| formula | space group | case | theory | electron-phonon coupling parameter | electron mean free path at 300 K [nm] |
|---|---|---|---|---|---|
| orthorhombic CdMg2Ru | Imm2, orthorhombic | fixed Mg2RuIn cell | GGA-PBEsol | 0.376 | 6.583 |